We ran LAK on r²SCAN geometries on an O atom (bonded to 2 In and 1 Ga; 2.60 Å from the defect) at an O vacancy (charge 0; the missing O was bonded to 1 In, 1 Ga and 1 Zn; nearest metals Ga at 1.5 Å, Zn at 1.7 Å, In at 2.1 Å, Ga at 2.8 Å and Ga at 3.3 Å) in reduced-density amorphous InGaZnO4 (ρ = 5.53 g cm⁻³) (remark: such values missed their lab check; a learned potential made the glass) and found that its ¹⁷O QCC (C_Q) is 5.11 MHz. We ran r²SCAN+rVV10 on the reaction O-H* + (O)2Sn(NMe2)2* → (O)3Sn(NMe2)* + HNMe2 (later ligand exchange; following O-H* + Sn(NMe2)4 → O-Sn(NMe2)3* + HNMe2 and then O-H* + O-Sn(NMe2)3* → (O)2Sn(NMe2)2* + HNMe2; the grafted Sn is bonded to two O of the surface) on a-SiO2 surface, OH coverage 4.1 nm⁻² (surface supercell of 1.45 nm²) (remark: this method missed its lab check on barriers; may be largely strain; one patch of a glass that a learned potential made) and found that its barrier height is 0.25 eV, its reverse barrier from the adsorbed products is 1.12 eV and its effective energy barrier including the desorption step (largest climb from any state to any later state) is 1.46 eV.